Calculated properties

When a bismuth dopant on a carbon site in 4H-carborundum (4H, hex. C site, net charge +1, 1E+20 defects/cc, 300 K, relaxation-time approx., excl. free-carrier scattering) is calculated with HSE06 (partly with r2SCAN force constants) + T-matrix and Boltzmann transport (remark: the same calculation in r2SCAN missed its lab check on dopants that give free carriers; the defect's scattering is probably a little low; from a small supercell, whose images affect the defect strongly), the cut-off frequency below which phonon modes account for 50% of the lattice heat conduction is 5.8 THz and the MFP below which phonons contribute 50% of the lattice thermal conductivity is 100 nm.